Q: What does HSE06 give for an N dangling bond (backed by three Ga) with O in place of the N near the interface of Al2O3 on GaN(0001) (1.3 Å into the GaN from interface 2, the N face, (000-1), of GaN against Al2O3) (remark: one site in one model; not checked against measurements)?
A: The passivation reaction energy (negative if exothermic) exchanging atoms with O2 molecules and N2 molecules (Fermi level at mid-gap of GaN) is -4.19 eV.